Simulation summary

| crystal | case | functional | remark | result |
|---|---|---|---|---|
| diffusion of the O self-interstitial along the (110) twin boundary in monoclinic ZrO2 | charge 0 | GGA-PBEsol | the same calculation in r2SCAN missed its lab check | energy of the defect at the boundary minus that of the same defect in bulk ZrO$_2$ -0.28 eV |
| SiH$_3$CH$_3$* dissociation to SiH$_2$CH$_3$* and H* on the Ni/Si-terminated NiSi(111) surface at a preadsorbed PF$_3$ coverage of 2.6 nm⁻² | 1.16 nm² cell | RPBE//rev-vdW-DF2 | - | apparent activation energy relative to the gas-phase reactant 1.04 eV; change in apparent activation energy relative to the clean surface, both measured from the gas phase 0.57 eV |